HSE06 with spin–orbit coupling predicts that p-type conduction in CdC4N2H4Cl2 in C2/m has a Seebeck coefficient at 900 K (doping 1e+18 per cm³) of 783 μV/K, a Seebeck coefficient at 900 K (doping 1e+19 per cm³) of 585 μV/K, a Seebeck coefficient at 900 K (doping 1e+20 per cm³) of 387 μV/K and a Seebeck coefficient at 900 K (doping 1e+21 per cm³) of 193 μV/K.
r2SCAN+rVV10 predicts that cubic BP (111)B with a hexagonal Zr (0001) overlayer (remark: this method failed a lab check: work of separation) has a work of separation of 3.70 J/m².
r²SCAN gives Zr2IrSi2 in P4/mbm a quadrupole coupling size (Ir) of 179 MHz, a highest NQR line (Ir) of 89.4 MHz and a field gradient Vzz (Si) of 2.05 ×10²¹ V/m².
r²SCAN gives Ba8Sr6Ni in R-3 a field gradient Vzz (Sr) of -0.73 ×10²¹ V/m², a field gradient's asymmetry (Sr) of 0.64, a quadrupole coupling size (Sr) of 5.35 MHz, a highest NQR line (Sr) of 0.861 MHz, a field gradient Vzz (Ni) of -0.62 ×10²¹ V/m² and a field gradient's asymmetry (Ni) of 0.00.
HSE predicts that the tetragonal ZnGeAs2 (101)/tetragonal AgInS2 (101) interface, coincidence cell 2 (remark: this method missed its lab check) has a valence offset (film less substrate) of 0.43 eV and a conduction offset (film less substrate) of 0.02 eV.
r2SCAN+rVV10 gives Rb5HfS4 in Pmmn a volume of 38.7 Å³ per atom.
r²SCAN gives Zr3RhIr2Zn3 in P-62m a field gradient Vzz (Ir) of 26.0 ×10²¹ V/m², a field gradient's asymmetry (Ir) of 0.00, a quadrupole coupling size (Ir) of 514 MHz and a highest NQR line (Ir) of 257 MHz.
r²SCAN predicts that strontium thiogallate in Fddd has an electron polaron mass of 1.1 m_e and a hole polaron mass of 1.9 m_e.